First-principles data

gaseous SiH3CH2SiH2Me (name: 1,3-disilabutane) was studied in ωB97M-V without VV10//ωB97X-D3(BJ), where its dipole moment equals 0.67 D and its mean static electronic polarizability equals 12.0 Å³.
Within r2SCAN meta-GGA, a Zn atom (bonded to 4 O; 3.19 Å from the defect) at an O vacancy holding two H (charge 0; as two H on metals; the missing O was bonded to 2 In and 2 Zn; nearest metals Zn at 1.8 Å, In at 2.2 Å, In at 2.4 Å, Zn at 3.0 Å and Ga at 3.4 Å) in amorphous In-Ga-Zn oxide (In:Ga:Zn = 1:1:2) (remark: such values missed their lab check; a learned potential made the glass) is found to have a quadrupole coupling C_Q of ⁶⁷Zn of -16.0 MHz and a field-gradient asymmetry η of 0.76.
germanium-doped InAs (F-43m) with a dopant concentration of 5.6×10²⁰ atoms/cm³ (3.12% of the indium replaced) (neutral dopants in a periodic supercell, lattice constants fixed at the undoped r2SCAN+rVV10 values, without SOC) was studied in r2SCAN meta-GGA (remark: the same calculation in HSE06 missed its lab check), where its rise of the absorption edge (undoped host with as many electrons in rigid bands) equals 1.426 eV, its optical effective mass (undoped host with as many electrons in rigid bands) equals 0.237 m_e and its unscreened plasma energy (undoped host with as many electrons in rigid bands) equals 1.80 eV.
Within one-shot HSE06 on r2SCAN+rVV10 orbitals and geometries, a free-standing ZrO2 slab (parent phase: monoclinic P21/c, orientation: (111), cation layers: 5) (zero adsorbate coverage) (remark: not checked against measurements) is found to have a surface energy (mean of both faces) of 1.24 J/m² and an energy relative to the bulk monoclinic (P21/c) phase of 383.1 meV per cation.
O(i) migration in hexagonal titanium diboride (TiB2) (P6/mmm, No. 191) (along [001], the slowest diffusion direction) was studied in PBEsol + harmonic transition-state theory on rescaled r2SCAN geometries and vibrations (remark: not checked against measurements; most of the impurity would be trapped at vacancies, so a measured diffusivity would be lower), where its log10 of the diffusivity in m²/s (100 °C) equals -20.5, its log10 of the diffusivity in m²/s (400 °C) equals -13.9, its log10 of the diffusivity in m²/s (800 °C) equals -10.8, its activation energy of diffusion (Arrhenius slope at 400 °C) equals 1.11 eV and its log10 of the diffusion prefactor D0 in m²/s (400 °C) equals -5.6.
Within harmonic transition-state theory on optB88-vdW//rev-vdW-DF2, the AlH(CH3)2 + TaBr5 → AlH(CH3)2Br + TaBr4 reaction with all species adsorbed on Al-terminated Al3Ta(110) (remark: the same calculation in rev-vdW-DF2 missed its lab check on barriers; further bonds break past the saddle) is found to have a log10 of the forward rate constant in s⁻¹ (200 °C, per site at unit coverages) of 10.2, a log10 of the forward rate constant in s⁻¹ (300 °C, per site at unit coverages) of 10.6, a log10 of the forward rate constant in s⁻¹ (400 °C, per site at unit coverages) of 10.9 and a log10 of the backward rate constant in s⁻¹ (300 °C, per site at unit coverages) of 0.4.
Within B3LYP-D4/C-PCM, the fourth transition state in the aqueous cleavage of the Si-N bond of Si(NH2)2(OH)-NHSiH3 (a cluster model of silicon nitride) by HF with HCl (3 further explicit waters, etchant at 1 mol/L, its parts already together, associative path; at this point: 2 H transfers) is found to have a Si-N distance (bond to the leaving group) of 1.845 Å and a magnitude of the imaginary frequency of 623 cm-1.
Within r2SCAN+rVV10, the reaction B(CH3)3(g) → B(CH3)2* + CH3* (dissociative adsorption) at the two atoms of one dimer (bare Ge and bare Ge) on otherwise hydrogen-covered germanium (001)-(2×1) surface (lateral cell area of 2.56 nm²) is found to have a B-Ge distance at the transition state (a bond that the reaction forms) of 2.36 Å, a C-Ge distance at the transition state (a bond that the reaction forms) of 2.19 Å, a B-C distance at the transition state (a bond that the reaction breaks) of 1.91 Å and a lower bound on the transition state's imaginary frequency of 243 cm-1.
Within ωB97M-V//ωB97X-D3(BJ), the gas-phase dissociative ionization e⁻ + VCl3(OEt) → VCl2(OEt)⁺ + Cl + 2 e⁻ (remark: not checked against measurements) is found to have a thermochemical threshold energy at 0 K of 11.55 eV.
the gas-phase dissociative ionization e⁻ + TeHF → TeH⁺ + F + 2 e⁻ was studied in CCSD(T)//ωB97X-D3(BJ) (remark: not checked against measurements), where its thermochemical threshold energy at 0 K equals 12.41 eV.
adsorbed cyclo[C(CH2CH3)CH2CH2CHCH] on the Ni-terminated δ-Ni2Si(100) surface (axes b < a < c) was studied in rev-vdW-DF2, where its shortest bond from adsorbate C to surface Ni equals 2.00 Å and its longest C-C bond length within the adsorbate equals 1.54 Å.
The reaction O-H* + Hf(MeCp)2Me(OMe) → O-Hf(MeCp)2Me* + MeOH (Hf(MeCp)2Me(OMe) = methoxo(methyl)bis(methylcyclopentadienyl)hafnium) at a full inhibitor layer of (dimethylamino)trimethylsilane (bound by SiMe3(NMe2) + H* → SiC3H9* + C2H7N; 2.8 per nm²), less one molecule per cell, on amorphous SiO2 with 4.1 OH/nm² (slab cell with a surface area of 1.45 nm²) was studied in rev-vdW-DF2//r2SCAN+rVV10 (remark: not checked against measurements; one patch of a glass that a learned potential made; the separated products may be too high; the slab has a lower form), where its reaction energy (from the separated reactants to the separated products) equals 0.44 eV.
The 24 Zn atoms in amorphous In-Ga-Zn oxide (In:Ga:Zn = 1:3:2) (defect-free, quenched sample 2) was studied in r2SCAN meta-GGA (remark: not checked against measurements; a learned potential made the glass), where its mean initial-state Zn 1s binding-energy shift (of the 19 bonded to 4 O, relative to the mean of all) equals 0.06 eV and its mean initial-state Zn 1s binding-energy shift (of the 4 bonded to 5 O, relative to the mean of all) equals -0.17 eV.
Within ωB97M-V with measured sublimation enthalpies and rev-vdW-DF2's formation energy of the solid, the reaction Ni(iPr-amd)2(g) + 2 SiH2I2(g) → NiSi2(s) + 2 CH3CH(CH3)NCCH2(g) + 2 CH3CN(g) + C2H2(g) + 4 H2(g) + 4 HI(g) (iPr-amd: N,N'-diisopropylacetamidinate) (remark: this method missed its lab check) is found to have a reaction enthalpy at 298 K of 8.72 eV.
TiBr4 adsorbed on bare Co(0001) (coverage 1.19 per nm², intact) was studied in vdW-DF2, where its shortest bond from adsorbate Ti to surface Co equals 2.16 Å.
Within rev-vdW-DF2, C-doped stepped Ru(10-15) (one dopant atom on the Ru site 3.9 Å below the surface) (C does not stay on-site when relaxed) (remark: this method missed its lab check on pure metals) is found to have a substitution energy (C taken from gaseous CH4 minus 2 H2, Ru returned to solid Ru) of 4.28 eV.
Within optB88-vdW//rev-vdW-DF2, the reaction Sc(MeCp)3(g) + 3 Al(CH3)3(g) → Al3Sc(s) + 9/2 cyclo[C(CH2)CHCHCHCH](g) + 21/2 H2(g) (remark: this method missed its lab check, putting depositions too far uphill) is found to have an electronic reaction energy of 11.56 eV, a reaction free energy with each gas at 1 bar (200 °C) of 4.11 eV, a reaction free energy with each gas at 1 bar (300 °C) of 2.95 eV and a reaction free energy with each gas at 1 bar (400 °C) of 1.78 eV.
NH3(ads) → NH2(ads) + H(ads) on Mo(110) at a (CH3)3CN precoverage of 2.9 nm⁻² (lateral cell area: 1.75 nm²) was studied in r2SCAN+rVV10//rev-vdW-DF2 (remark: not checked against measurements), where its reaction energy (each species adsorbed separately) equals -1.06 eV.
Within r2SCAN meta-GGA, an O atom (bonded to 1 In, 1 Ga and 1 Zn; 2.69 Å from the defect) at interstitial H (charge -1; as H on metal; nearest metals Ga at 1.8 Å, In at 1.9 Å, Ga at 2.8 Å, In at 3.1 Å and In at 3.3 Å) in a-In–Ga–Zn–O with cation ratio In:Ga:Zn = 2:2:1 (remark: such values missed their lab check; a learned potential made the glass; usually not the lowest form at this charge) is found to have a quadrupole coupling C_Q of ¹⁷O of 5.36 MHz and a field-gradient asymmetry η of 0.25.
Within optB88-vdW//rev-vdW-DF2, the Si-terminated ZrSi2(021) surface with an adsorbed CN layer (lattice constants c < a < b) (lateral cell area: 0.92 nm²) (remark: not checked against measurements) is found to have a mean formation energy per adsorbate (1.1 per nm², against CH4(g), NH3(g) and H2(g)) of 1.74 eV and a mean formation energy per adsorbate (3.3 per nm², against CH4(g), NH3(g) and H2(g)) of 1.78 eV.
tetragonal niobium trialuminide (Al3Nb) (I4/mmm, No. 139) (D0_22 structure, 0.2 at.% excess Nb) was studied in r2SCAN + dilute-defect thermodynamics (remark: this method missed its lab check on diffusion in compounds; a lower path may exist), where its effective activation energy at 300 °C of diffusion by the divacancy, formation plus migration (along c) equals 8.21 eV.
Within rev-vdW-DF2//r2SCAN+rVV10, the reaction Hf* + 4 F* + 4 Hacac(g) → Hf(acac)4(g) + 4 HF(g) at the added Hf atom (originally bonded to 6 F) on HfF4(100) with one added HfF4 unit (A = 1.52 nm² per surface cell) (remark: r2SCAN+rVV10 missed its lab check on which materials etch) is found to have an overall reaction energy per atom removed of 1.74 eV.
Within HSE06 on r2SCAN+rVV10 geometries, monoclinic HfO2 (P21/c) with compensating vacancies on 1.56% of the O sites and 6.25 cat.% Al successively filling adjacent cation planes perpendicular to the b axis of the polar phase (σ = 0, Hf30Al2O63 supercell) (remark: not checked against measurements) is found to have a theoretical band gap (counting any defect levels) of 5.45 eV.
Within r2SCAN + T-matrix and Boltzmann transport, the magnesium interstitial in cubic diamond (carbon) (net charge +2 per defect, number density 1 x 10^20/cm^3, scattering by free charge carriers excluded) (remark: this method missed its lab check on dopants that give free carriers) is found to have a reduction of the lattice thermal conductivity at 300 K of 76 % and an added thermal resistivity at 300 K of 1.3 m K/kW.
the gas-phase reaction HCl + Si(NH2)4 → NH3 + SiCl(NH2)3 (second reactant: a molecular model of an amino group; surface modeled: silicon nitride) was studied in ωB97X-D3(BJ), where its reaction entropy at 298 K and 1 bar equals 24.8 J/(mol K) and its zero-point contribution to the reaction enthalpy equals 5.8 kJ/mol.
CH2 adsorbate on non-crystalline Al2O3 with an areal density of 7.2 OH groups per nm² (coverage 0.90 per nm², reacted: CH3 (with H from the surface, on O)) was studied in ωB97M-V//r2SCAN+rVV10 (remark: not checked against measurements; one small patch, and a learned potential made the glass; the surface is metastable, as it has a lower form; other products may be lower), where its reactive adsorption energy from the gas (negative if exothermic) equals -4.11 eV.
Within r2SCAN+rVV10//rev-vdW-DF2, C2H5 on Si-terminated TaSi2(10-12) (remark: the same calculation in rev-vdW-DF2 missed its lab check) is found to have a formation energy (against CH4(g) and H2(g)) of 0.62 eV.
the gas-phase dissociative electron attachment e⁻ + HfCp2(NH2) → HfCp(NH2)⁻ + Cp was studied in r2SCAN-D4//ωB97X-D3(BJ) (remark: not checked against measurements), where its thermochemical threshold energy at 0 K equals 4.31 eV.
Randomly placed interstitial N atoms in W (Im-3m) (12.0 per 100 lattice sites) was studied in DFT (PBEsol), where its shortest distance from N to the nearest N equals 2.39 Å, its shortest distance from N to the nearest W equals 1.90 Å and its shortest distance from W to the nearest W equals 2.49 Å.
Within RPBE//rev-vdW-DF2, the conversion of surface-bound TiCpCl3 and AlH(CH3)2 into surface-bound TiCpCl2 and AlH(CH3)2Cl on aluminum-terminated Al3Ti(110) is found to have an activation barrier from the separately adsorbed reactants of 0.86 eV.
Within DFT-LDA, Zn-Hf codoped zincblende GaN with 25% and 25% of the cations replaced, respectively (no applied stress, one SQS realization with cell contents Ga24Zn12Hf12N48) (remark: not checked against measurements) is found to have a lattice constant a of 4.579 Å.
Within r2SCAN+rVV10, the removal of one surface atom as PtCl2(g) on Pt(111) slab, initially bare, with Cl surface coverage of 7.5 atoms per square nanometre (A = 0.80 nm² per surface cell) (remark: not checked against measurements; an upper bound) is found to have a removal energy (at the easiest site found, with any ligands taken from the surface) of 4.04 eV.